First-principles data

compound & symmetry & theory & ΔE$_f$ [eV atom⁻¹] & measured \\
\hline
Na2BiNpSe4 & P2/m & r2SCAN+rVV10 & -1.29 & - \\
Cu1 Nb2 S6 & C2/m & r2SCAN+rVV10 & -0.86 & - \\
Th2RhB10 & Pbam & DFT (r2SCAN) & -0.66 & - \\
Cu1 Ir1 O4 Zn1 & Imma & DFT (r2SCAN) & -1.01 & - \\
Ag5 Cu1 S3 & C2/m & DFT (r2SCAN) & -0.07 & - \\
Ca2Pd4Sb3As & P-4m2 & DFT (r2SCAN) & -0.75 & - \\
Sc2HfTiAs4 & P2/m & DFT (r2SCAN) & -1.32 & - \\
Hf4BCS2 & P2/m & DFT (r2SCAN) & -1.36 & - \\
MoCo2Ir & Amm2 & DFT (r2SCAN) & -0.06 & - \\
Au3 Ga2 Pd1 & C2/m & DFT (r2SCAN) & -0.23 & - \\
C$_{24}$H$_{22}$N$_2$O$_{22}$V$_2$ & P-1 & r2SCAN+rVV10 & -0.80 & - \\
Br2 Cl2 U1 & C2/m & r2SCAN+rVV10 & -1.90 & Br2 Cl2 U1 (phase not stated): formation enthalpy = -907.9 kJ/mol (single crystal, 298.15 K, solution calorimetry) \\
As2 Cd1 K2 Rb2 & R-3m & r2SCAN+rVV10 & -0.52 & - \\
Mg1 Pd4 Pt2 & C2/m & DFT (r2SCAN) & -0.31 & - \\
C9H14F5PSe & P-1 & r2SCAN+rVV10 & -0.48 & - \\
MgNi2 & P63/mmc & DFT (r2SCAN) & -0.16 & MgNi2 (MgNi2 type (C36), P63/mmc): formation enthalpy = -55.3 kJ/mol (298 K) \\
CrNi7 & P-6m2 & DFT (r2SCAN) & 0.06 & - \\
Rh3 Zn2 Zr2 & C2/m & DFT (r2SCAN) & -0.72 & - \\
C$_{12}$H$_{14}$CdI$_2$N$_2$ & C2/c & r2SCAN+rVV10 & -0.14 & - \\
CaSiAs2 & C2/c & DFT (r2SCAN) & -0.70 & - \\
LiNb4O6 & Pmmm & DFT (r2SCAN) & -2.43 & - \\
Br2 Pt1 Se1 & P-1 & r2SCAN+rVV10 & -0.30 & - \\
Ag3 Au4 Pt2 & C2/m & DFT (r2SCAN) & -0.04 & - \\
Au1 O6 Sb2 & P4$_2$/mnm & DFT (r2SCAN) & -1.02 & - \\